With PET-OMat-S (machine-learned potential), we obtain for TiMnPd6 in P4/mmm, no. 123 an elastic constant C44 of 94.91 GPa, a Poisson's ratio (Hill average) of 0.310, a longitudinal speed of sound in a polycrystal of 4.904 km/s, a transverse speed of sound in a polycrystal of 2.572 km/s and an elastic Debye temperature of 346.6 K.

With PET-OMat-S (machine-learned potential), we obtain for RhAg6 in I4/mmm, no. 139 an elastic constant C44 of 40.86 GPa, a Poisson's ratio (Hill average) of 0.370, a longitudinal speed of sound in a polycrystal of 3.664 km/s, a transverse speed of sound in a polycrystal of 1.662 km/s and an elastic Debye temperature of 216.2 K.

Calculations on Rh3Au in Pm-3m with GGA-PBEsol yield an elastic constant C44 of 126.9 GPa, a Poisson's ratio (Hill average) of 0.331, a longitudinal speed of sound in a polycrystal of 5.148 km/s, a transverse speed of sound in a polycrystal of 2.589 km/s and an elastic Debye temperature of 355.8 K.

Calculations on MgHf2C in R3m (on the lattice of MgTi2C) with SevenNet-0 (machine-learned potential) yield an elastic constant C44 of 27.65 GPa, a Poisson's ratio (Hill average) of 0.364, a longitudinal speed of sound in a polycrystal of 3.988 km/s, a transverse speed of sound in a polycrystal of 1.845 km/s and an elastic Debye temperature of 248.7 K.

With GFN1-xTB (tight binding), we obtain for Ag8Ga in I4/mmm, no. 139 an elastic constant C44 of 26.36 GPa, a Poisson's ratio (Hill average) of 0.419, a longitudinal speed of sound in a polycrystal of 3.608 km/s, a transverse speed of sound in a polycrystal of 1.344 km/s and an elastic Debye temperature of 171.1 K.

With PET-OMat-S (machine-learned potential), we obtain for CrMnNi6 in P4/mmm an elastic constant C44 of 132.5 GPa, a Poisson's ratio (Hill average) of 0.276, a longitudinal speed of sound in a polycrystal of 6.019 km/s, a transverse speed of sound in a polycrystal of 3.346 km/s and an elastic Debye temperature of 496.9 K.

With SevenNet-l3i5 (machine-learned potential), we obtain for BaSrCa2As2O in I4mm, no. 107 an elastic constant C44 of 21.35 GPa, a Poisson's ratio (Hill average) of 0.257, a longitudinal speed of sound in a polycrystal of 4.386 km/s, a transverse speed of sound in a polycrystal of 2.508 km/s and an elastic Debye temperature of 279.2 K.

With PET-MAD-S 1.6 (machine-learned potential), we obtain for CaPbTe2 in P4/mmm, no. 123 (lattice parameters set to CaSnTe2 values) an elastic constant C44 of 14.03 GPa, a Poisson's ratio (Hill average) of 0.277, a longitudinal speed of sound in a polycrystal of 3.558 km/s, a transverse speed of sound in a polycrystal of 1.976 km/s and an elastic Debye temperature of 205.6 K.